Simulation summary

With PET-OMat-S (machine-learned potential), we obtain for Cu2Sc3Mg3 (P-62m, no. 189) a lowest zone-centre optic mode frequency (negative when imaginary) of 67.54 cm-1.
Calculations on ZnMg5S2Se2Te2 (P1, no. 1) with GGA-PBEsol yield a calculated bandgap energy of 1.61 eV.
Calculations on Ac3O4Br (P4/mmm, no. 123) with r²SCAN yield a ΔH_f of -3.49 eV atom⁻¹.
Calculations on SnInCo2Fe8 (I4/mmm, no. 139) with GGA-PBEsol yield a C13 of 143.7 GPa, a C33 of 219.3 GPa, a C44 of 107.3 GPa, a maximum site-projected spin moment of 2.594 Bohr magnetons, a Poisson's ratio (Voigt–Reuss–Hill average) of 0.302 and a v_L (polycrystal) of 5.448 km s⁻¹.